We ran r2SCAN+rVV10 on La5P4Te (Immm) and found that its minimum La–P interatomic distance is 2.93 Å and its minimum La–Te interatomic distance is 3.08 Å.
We ran GW (G₀W₀@r2SCAN) on TlNdSe2 (R-3m) (remark: 4f levels left out) and found that its theoretical band gap is 2.3 eV.
We ran HSE on NaUF6 (Fm-3m) and found that its theoretical band gap is 4.3 eV.
We ran r2SCAN+rVV10 on ScIBr3 (P-1) and found that its mean atoms-in-molecules (AIM) charge on Sc is 1.91 e, its mean atoms-in-molecules (AIM) charge on I is 0.02 e and its mean atoms-in-molecules (AIM) charge on Br is -0.64 e.